Calculated properties

ωB97X-D3(BJ) run on gaseous CoBr(CO)2, name: bromodicarbonylcobalt finished: vibrational zero-point energy = 0.432 eV, lowest harmonic frequency = 36 1/cm, highest normal-mode frequency (harmonic) = 2232 1/cm
DFT-r2SCAN run on titanium nitride (Fm-3m, No. 225), cobalt on the titanium sublattice at the γ_us configuration for (110) slip by 1/2[1-10] (remark: not checked against measurements) finished: ΔE_seg (site adjacent to the fault plane, nearest position, negative = segregation favored) = -0.483 eV
HSE06 on r2SCAN geometries run on reduced-density amorphous InGaZnO4 (ρ = 4.75 g cm⁻³), Zn atom (bonded to 4 O at 1.91 to 2.09 Å), defect-free, melt-quenched sample 1 (remark: such values missed their lab check; a learned potential made the glass) finished: ⁶⁷Zn C_Q = -26.8 MHz
r2SCAN on HSE06 geometries run on diamond cubic silicon (Fd-3m, No. 227), B-In pair (B_{Si}–In_{Si}), charge -1, spin 1/2, about C3v symmetry, nucleus: Si with 1 B at 2.04 Å and 3 Si at 2.39 Å, 2.04 Å from the atom with the most spin, mean of 3 alike (remark: the isotropic part lacks core polarization) finished: A_iso(²⁹Si) = 12.3 MHz, anisotropic ²⁹Si hyperfine constant b (A∥ = a + 2b) = -0.95 MHz
r2SCAN+rVV10 run on amorphous TiO2 with 4.1×10¹⁴ OH/cm², tricarbonyl(trimethylenemethane)ruthenium adsorbed on a full inhibitor layer of acetic acid (bound by AcOH + OH* → C2H3O2* + H2O; 4.1 per nm²), less one molecule per cell,, in-plane cell area 1.46 nm² (remark: one patch of a glass that a learned potential made) finished: shortest distance from the molecule's O to the surface's H = 2.05 Å, z(Ru, precursor) − z(top heavy atom, undisturbed layer) = 1.1 Å, Q_Bader(adsorbate) = 0.00 e
scalar-relativistic ωB97M-V run on neutral K atom interacting with a neutral Ta atom in vacuum, lowest state found, E(AB) − E(A) − E(B) (remark: not checked against measurements) finished: interaction potential at an internuclear distance of 0.3 Å = 7988.0 eV, interaction potential at an internuclear distance of 0.35 Å = 5330.8 eV, interaction potential at an internuclear distance of 0.4 Å = 3670.4 eV, interaction potential at an internuclear distance of 0.45 Å = 2570.6 eV, interaction potential at an internuclear distance of 0.5 Å = 1839.3 eV, interaction potential at an internuclear distance of 0.6 Å = 1012.4 eV
rev-vdW-DF2//r2SCAN+rVV10 run on H-precovered Si0.5Ge0.5(001)-(2×1), reaction site excepted, reaction Cl* + H* → HCl(g) (recombinative desorption) at the two atoms of one dimer (Si-Cl and Si-H), in-plane supercell area 2.46 nm² (remark: not checked against measurements; one random arrangement of the alloy) finished: reaction energy ΔE_r to the isolated products = 2.72 eV
optB88-vdW//rev-vdW-DF2 run on the reaction AlH(CH3)2Cl* + TiCl3* → Al(CH3)2Cl* + TiHCl3* on Al-terminated Al3Ti(110) (remark: the same calculation in rev-vdW-DF2 missed its lab check; further bonds break past the saddle) finished: E_TS − E_IS, with the reactants adsorbed separately as the initial state = 0.65 eV
r2SCAN-D4//ωB97X-D3(BJ) run on gas-phase dissociation SiF4(NHMe2) → SiF3(NHMe2) + F (remark: not checked against measurements) finished: bond cleavage energy at 0 K = 6.64 eV
PBE0-D3(BJ)//ωB97X-D3(BJ) run on Zn⁺ + H + 2e⁻ channel of gas-phase ZnH electron ionization (remark: not checked against measurements) finished: 0 K thermochemical threshold energy = 10.21 eV
transition-state theory on rev-vdW-DF2//r2SCAN+rVV10 (no better than guessing on published processes) run on TiSi2(001) (C54, bare) vs. SiO2 (amorphous, 4.1 OH/nm²), initial uptake of HfCl4 after the inhibitor 3-hexyne (100 Pa; a layer with a one-molecule gap in each cell wherever it stays), precursor partial pressure 10 Pa (remark: this method missed its lab check on sticking probabilities; first steps on ideal surfaces, not a film's selectivity; one patch of a glass that a learned potential made; the slab has a lower form; this approach missed its lab check on selectivity; uptake on TiSi2(001) may be too high) finished: base-10 logarithm of the TiSi2(001)-to-SiO2 uptake rate ratio at 150 °C = 0.1, base-10 logarithm of the TiSi2(001)-to-SiO2 uptake rate ratio at 250 °C = 0.4, base-10 logarithm of the TiSi2(001)-to-SiO2 uptake rate ratio at 350 °C = 1.0
HSE06 on r2SCAN geometries run on amorphous In-Ga-Zn-O (In:Ga:Zn = 3:1:1), O atom (neighbours Ga at 1.87 Å (which has 3 O), In at 2.07 Å (4 O), In at 2.17 Å (5 O); 2.15 Å from the defect) at an O vacancy (charge +1; the missing O was bonded to 2 In and 1 Ga; nearest metals Ga at 1.9 Å, In at 2.2 Å, In at 2.6 Å, In at 3.5 Å and In at 3.7 Å) (remark: a learned potential made the glass; it may ionize in a larger cell; this form is never the stable one in HSE06) finished: s-orbital spin population in the atom's PAW sphere = 0.013 electrons, n_p↑ − n_p↓ within the atomic PAW sphere = 0.025 electrons
ωB97M-V//ωB97X-D3(BJ) run on gaseous Ru(CO)4(NH3), name: amminetetracarbonylruthenium finished: weight of Ru-centered 4d orbitals in the vertical-ionization hole orbital = 51 %, weight of C-centered 2p orbitals in the vertical-ionization hole orbital = 20 %, weight of O-centered 2p orbitals in the vertical-ionization hole orbital = 15 %, weight of C-centered 2s orbitals in the vertical-ionization hole orbital = 10 %, fraction of the orbital vacated by vertical ionization not spanned by the occupied free-atom shells = 4 %, RMS radius of the orbital vacated by vertical ionization = 1.8 Å
B3LYP-D4/C-PCM with 12 explicit outer waters run on aqueous C5HF6O2⁻, singlet; ligand, in any protonation state: hexafluoroacetylacetonate finished: average number of H-bonds donated to outer-shell waters = 0.0, average hydrogen-bond number ⟨N_HB⟩ (donor: outer waters, acceptor: solute) = 4
TASK on r2SCAN geometries run on Al-doped Si (Fd-3m, 7.7×10²⁰ cm⁻³, 1.56 at.% substitutional Al), periodic charge-neutral doping, pristine r2SCAN lattice constants, SOC not included (remark: the same calculation in HSE06 missed its lab check) finished: calculated band gap change of the undoped host at the same hole concentration in a jellium background = 0.017 eV, hole optical effective mass (undoped host, same hole concentration, jellium background) = 0.333 m0, unscreened plasma energy E_p of the host crystal with the same hole density compensated by jellium instead of dopant ions = 1.79 eV
B3LYP-D4/C-PCM with 12 explicit outer waters run on [InI(H2O)5]²⁺ dissolved in water, S = 0 state in an octahedral environment finished: average In–I bond length = 2.783 Å, average In–O_w bond distance = 2.235 Å, n_HB donated to outer-shell waters = 10, hydrogen-bond number N_HB (donor: outer waters, acceptor: solute) = 2